InGaZnO4 (amorphous, low density, 5.53 g/cm³), O atom (bonded to 2 Ga and 1 Zn; 3.85 Å from the defect) at interstitial H (charge -1; as a hydroxyl; nearest metals Ga at 2.4 Å, In at 2.6 Å, In at 2.7 Å, Ga at 2.7 Å and Ga at 2.9 Å) | LAK on r²SCAN geometries (remark: such values missed their lab check; a learned potential made the glass; metals trap two of the electrons, and in HSE06 such forms are almost never as stable as charge +1) | ¹⁷O quadrupolar coupling constant C_Q 5.70 MHz